Calculated properties

We ran LDA on Ca6AlGa3As8 (P1) and found that its excess enthalpy over a mechanical mixture of C2/c Ca3Al2As4 and C2/c Ca3Ga2As4 is -0.016 meV per atom.
When Ca6Al3GaAs8 (P1) is calculated with SCAN (remark: doubtful: it includes the strain energy of another functional's geometry), the excess enthalpy over a mechanical mixture of C2/c Ca3Al2As4 and C2/c Ca3Ga2As4 is 0.007 meV per atom.